DFT results

When interstitial H in non-crystalline In-Ga oxide of metal ratio In:Ga = 2:1 (averaged over sites) is calculated with HSE06 (remark: a learned potential made the glass; not checked against measurements; the RPA puts such levels lower in energy), the transition level below conduction band (+1/-1, counting only the hydride at -1) is -1.15 eV.

We ran optB88-vdW//rev-vdW-DF2 on the surface reaction HCl* + O* → OH* + Cl* on the Ru(0001) surface (remark: not checked against measurements) and found that its reaction energy (each species adsorbed separately) is -1.22 eV.

When the reaction 3/2 [RhCl3]2(g) + 17/2 SiH3N(CH3)2(g) → Rh3Si4(s) + 17/2 HN(CH3)2(g) + 9/2 SiCl2(g) + 17/2 H2(g) is calculated with CCSD(T) with measured sublimation enthalpies and rev-vdW-DF2's formation energy of the solid, the reaction enthalpy at 298 K is -10.63 eV.

When the gas-phase dissociation PH2(OEt) → PH(OEt) + H is calculated with PBE0-D3(BJ)//ωB97X-D3(BJ) (remark: not checked against measurements), the bond dissociation energy at 0 K is 3.17 eV.

When chromium at an interstitial site (Crᵢ) in B3 AlP is calculated with r2SCAN with HSE06 band edges (remark: a lower state may be missing; less sure for a partly filled d or f shell; a charge may not be stable), the transition level above valence band (+2/+1) is 0.27 eV and the transition level below conduction band (+2/+1) is 2.01 eV.

We ran r²SCAN on titanium at an interstitial site (Tiᵢ) in monoclinic HfO₂ (M_tot = 0 μ_B at q = +4, M_tot = 1 μ_B at q = +3) (remark: such values missed their lab check) and found that its relaxation energy (charge +4, from the geometry of charge +3) is 1.25 eV, its Huang Rhys factor (charge +4, from the geometry of charge +3) is 36, its effective phonon energy (charge +4, along the +4/+3 configuration coordinate) is 30 meV, its relaxation energy (charge +3, from the geometry of charge +4) is 1.14 eV, its Huang Rhys factor (charge +3, from the geometry of charge +4) is 41 and its effective phonon energy (charge +3, along the +4/+3 configuration coordinate) is 23 meV.

We ran PBEsol on r2SCAN+rVV10 geometries on Be-substituted rocksalt MgO (5 Be_Mg per 16-f.u. cell) (P1, one SQS, σij = 0, pseudocubic frame with a ≤ b ≤ c) (remark: not checked against measurements) and found that its mean Born effective charge of Be along a is 1.85 e, its mean Born effective charge of Be along b is 1.81 e, its mean Born effective charge of Be along c is 1.75 e, its mean Born effective charge of Mg along a is 1.97 e, its mean Born effective charge of Mg along b is 1.98 e and its mean Born effective charge of Mg along c is 2.01 e.

We ran GGA-PBEsol on a 6-atom Ru cluster on monolayer h-BN (unreacted with the surface) (remark: the same calculation in r2SCAN+rVV10 missed its lab check) and found that its energy of the heaped or upright form less the flat-lying form is -3.22 eV.

When the gas-phase dissociation WCp(CO)2(NO) → W(CO)2(NO) + Cp is calculated with ωB97M-V//ωB97X-D3(BJ) (remark: not checked against measurements), the bond dissociation energy at 0 K is 5.85 eV.

When an H atom (neighbours Zn at 1.76 Å (which has 4 O), Zn at 1.83 Å (4 O); nearest O at 2.39 and 2.43 Å) with the most spin in its sphere at interstitial H (charge 0; as H on metal; nearest metals Zn at 1.8 Å, Zn at 1.8 Å, In at 2.9 Å, In at 3.0 Å and Zn at 3.2 Å) in amorphous In-Zn oxide (In:Zn = 1:1) is calculated with HSE06 on r2SCAN geometries (remark: a learned potential made the glass; the structure isn't a minimum in HSE06; this form is never the stable one in HSE06), the isotropic ¹H hyperfine coupling is 863 MHz, the principal ¹H hyperfine value (smallest in size) is 860 MHz, the principal ¹H hyperfine value (middle in size) is 865 MHz and the principal ¹H hyperfine value (largest in size) is 865 MHz.

We ran a collision-limit estimate on ωB97M(2)//PBE0-D3(BJ) on the gas-phase reaction ZnH → Zn + H (remark: not checked against measurements) and found that its log10 of an upper bound on the high-pressure rate constant in s⁻¹ (200 °C) is 4.3, its log10 of an upper bound on the high-pressure rate constant in s⁻¹ (300 °C) is 6.0 and its log10 of an upper bound on the high-pressure rate constant in s⁻¹ (400 °C) is 7.3.

We ran r2SCAN+rVV10 on the etch step (*O)3SiF + SF4(g) → (*O)2SiF2 + *OSF3 (SF4 breaking the Si-O back bond) on α-cristobalite SiO₂(101) surface with 4.9 single silanols/nm² (supercell cross-section 1.63 nm²) and found that its change in the cell's outward dipole (with the products adsorbed, from the surface before the step) is -0.12 e Å.

We ran r2SCAN+rVV10//rev-vdW-DF2 on the reaction Si3H8* + Cl* → SiH3SiH2SiH2* + HCl* on Si-terminated ZrSi2(021) (axes c < a < b) (remark: not checked against measurements; a pose with a barely broken bond is lower) and found that its reaction energy (each species adsorbed separately) is 0.58 eV.

When an O atom (bonded to 2 Ga and 1 Zn at 1.83 to 2.04 Å) in InGaZnO₄ in a low-density amorphous state at 4.75 g/cm³ (pristine structure from quench run 4) is calculated with LAK on r2SCAN geometries (remark: such values missed their lab check; a learned potential made the glass), the quadrupole coupling C_Q of ¹⁷O is -4.40 MHz.

When strontium at the silicon position (Sr(Si)) in 4H-SiC (4H, Si(k) site, q = -2) is calculated with HSE06 (partly with r2SCAN force constants) + T-matrix (remark: not checked against measurements; the defect's scattering is probably a little low; a weak resonance can come from the cell's size; from a small supercell, whose images affect the defect strongly), the resonant phonon-scattering frequency is 3.2 THz.

We ran LAK on r2SCAN geometries on an O atom (bonded to 1 In and 2 Zn at 2.00 to 2.10 Å) in amorphous multicomponent oxide with In, Ga and Zn cations in a mole ratio of 5:1:6 (pristine structure from quench run 2) (remark: such values missed their lab check; a learned potential made the glass) and found that its quadrupole coupling C_Q of ¹⁷O is 3.12 MHz.

We ran ωB97M-V//ωB97X-D3(BJ) on the gas-phase dissociation Ga(C5Me5)Me2⁺ (rearranged) → GaMe2 + C5Me5⁺ (remark: not checked against measurements) and found that its dissociation energy at 0 K is 2.75 eV.

We ran rev-vdW-DF2//r2SCAN+rVV10 on the reaction MoCp2H2 → MoH2(C5H5)* + C5H5* (MoCp2H2 = bis(cyclopentadienyl)dihydridomolybdenum) at a full inhibitor layer of aniline (bound by aniline → C6H6N* + ½ H2; 4.5 per nm²) on bare (100) face of TiN (simulation cell cross-section 1.78 nm²) (remark: not checked against measurements; from a constrained structure, not a true saddle; its electronic state is in doubt; the inhibitors move aside, over an unknown barrier) and found that its activation barrier (from the adsorbed state) is 4.68 eV.

When the Σ9 (114)[1-10] STGB in fcc Cu is calculated with RPBE (remark: not checked against measurements; a lower structure may exist; may depend on the cell's size), the work of separation is 2.20 J/m².

We ran r2SCAN+rVV10 on Pca2_1 HfO₂:(Al,Ce) with 6.25% Al and 3.12% Ce on the cation sublattice and 1.56% charge-compensating V_O on the O sublattice (all stresses relaxed to zero, one SQS model Hf₂₉Al₂CeO₆₃, homogeneous (not domain-wall) switching with polar and spacer layers swapped) (remark: not checked against measurements) and found that its energy of the reversed state relative to the start, with the dopants left in place is 18.6 meV per formula unit and its spontaneous polarization (half the charge switched along c) is 46.7 μC/cm².

When Cu at the Σ5 symmetric tilt GB in bcc Mo with boundary plane (310) and tilt axis [001] (taking the place of molybdenum atoms, 1.27 solute atoms per square nanometre) is calculated with PBEsol + Landauer transport (remark: the same calculation in r2SCAN missed its lab check on pure metals' clean boundaries; may not be converged), the specific resistance added to the clean boundary's is 0.128 fΩ m², the specific resistance is 0.766 fΩ m², the mean electron reflection probability is 49.2 % and the Landauer conductance per area is 0.6425 ×10¹⁵ S/m².

When the initial uptake of BCl3 with no inhibitor on bare Si(100), with buckled dimers (p(2×2)) versus amorphous Si3N4 with 4.3 NH2 and 4.3 NH per nm² (gas-phase precursor at a pressure of 10 Pa) is calculated with transition-state theory on optB88-vdW//r2SCAN+rVV10 (no better than guessing on published processes) (remark: r2SCAN+rVV10 missed its lab check on sticking probabilities; first steps on ideal surfaces, not a film's selectivity; one patch of a glass that a learned potential made; the limits are for a further step that takes 1 s or no time; the slab has a lower form; this approach missed its lab check on selectivity; uptake on bare Si may be too high), the lower limit of log10 of the uptake rate on bare Si over that on Si3N4 (500 °C) is -1.7, the lower limit of log10 of the uptake rate on bare Si over that on Si3N4 (600 °C) is -3.3, the upper limit of log10 of the uptake rate on bare Si over that on Si3N4 (500 °C) is 0.0 and the upper limit of log10 of the uptake rate on bare Si over that on Si3N4 (600 °C) is 0.0.

When the reaction NH2* + BuSH → SBu* + NH3 (BuSH = butanethiol) on NH₂/OH/NH-terminated amorphous Si₂N₂O (1.7, 3.4 and 3.4 groups/nm², respectively) (1.18 nm² slab cell, gas phase at 10 Pa) is calculated with transition-state theory on ωB97M-V//r2SCAN+rVV10 (remark: r2SCAN+rVV10 missed its lab check on sticking probabilities; its edge-sharing tetrahedra may be unusually reactive; one patch of a glass that a learned potential made; the slab has a lower form), the log10 of the net rate per site in s⁻¹, ignoring competing reactions (150 °C) is -8.2, the log10 of the net rate per site in s⁻¹, ignoring competing reactions (250 °C) is -6.9, the log10 of the net rate per site in s⁻¹, ignoring competing reactions (350 °C) is -6.0 and the log10 of the net rate per site in s⁻¹, ignoring competing reactions (450 °C) is -5.3.

We ran r2SCAN-D4//PBE0-D3(BJ) on the gas-phase reaction SiH2(NEt2)2 → SiH(NEt2) + HNEt2 (remark: not checked against measurements) and found that its activation enthalpy at 298 K (one step) is 260.8 kJ/mol.

When the reaction Hf-O + H2 → Hf-H + H-O of one molecule with one Hf-O bond in HfSiO₄ in the amorphous state (attack on Hf bonded to 6 O, cleaving one typical 2.06 Å bond to O that links 3 Hf, at 111° and 115° to that bond) is calculated with r2SCAN+rVV10 (remark: a learned potential made the glass), the zero-point correction to the energy of the molecule beside the bond before it reacts (relative to the free gas and the empty glass) is 0.13 eV.

We ran a collision-limit estimate on r2SCAN-D4//PBE0-D3(BJ) with Lindemann falloff on the gas-phase reaction SiF2(CH3)2 → SiF2CH3 + CH3 (remark: not checked against measurements) and found that its log10 of an upper bound on the rate constant in s⁻¹ (300 °C, in 100 Pa of N2) is -15.8.

When interstitial Rh in beta-Si3N4 (space group P63/m) (charge -1, atom: N with 3 Si at 1.71 to 1.76 Å, 2.9 Å from the defect) is calculated with HSE06 ΔSCF on r2SCAN geometries (remark: such values missed their lab check), the core-level N 1s binding-energy shift (relative to the same site in the perfect crystal) is -0.90 eV and the core-level N 1s binding-energy shift (relative to the mean over N's sites in the perfect crystal) is -0.80 eV.

When the gas-phase dissociative ionization e⁻ + WCp2H2 → WCp2H + H⁺ + 2 e⁻ is calculated with r2SCAN-D4//ωB97X-D3(BJ) (remark: not checked against measurements), the thermochemical threshold energy at 0 K is 16.67 eV.

When wurtzite AlN with Mg on 16.7% of the cation sites and Ta on 8.33% of the cation sites ((0001) film at +2% biaxial strain, one quasi-random Al36Mg8Ta4N48 cell, single domain) is calculated with r²SCAN (remark: not checked against measurements), the elastic constant C11 is 310 GPa, the elastic constant C12 is 109 GPa, the elastic constant C13 is 108 GPa, the elastic constant C33 is 228 GPa and the elastic constant C44 is 113 GPa.

We ran r²SCAN on an extra Ti atom in amorphous WN (relaxed from the largest voids, mean over sites) (remark: not checked against measurements; a learned potential made the glass) and found that its solution energy (against bulk Ti) is -2.34 eV.

We ran a collision-limit estimate on r2SCAN-D4//PBE0-D3(BJ) on the gas-phase reaction Hf(SiH3)4 → Hf(SiH3)3 + SiH3 (remark: not checked against measurements) and found that its log10 of an upper bound on the high-pressure rate constant in s⁻¹ (200 °C) is -8.1, its log10 of an upper bound on the high-pressure rate constant in s⁻¹ (300 °C) is -3.6 and its log10 of an upper bound on the high-pressure rate constant in s⁻¹ (400 °C) is -0.4.

When an O atom (bonded to 4 Zn; 3.18 Å from the defect) at an O vacancy holding one H (charge +1; as H on metal; the missing O was bonded to 1 Ga and 2 Zn; nearest metals Ga at 1.7 Å, Zn at 1.9 Å, Zn at 2.9 Å, Ga at 3.4 Å and Zn at 3.4 Å) in amorphous multicomponent oxide with In, Ga and Zn cations in a mole ratio of 1:1:4 is calculated with r²SCAN (remark: such values missed their lab check; a learned potential made the glass), the quadrupole coupling C_Q of ¹⁷O is -2.11 MHz and the field-gradient asymmetry η is 0.79.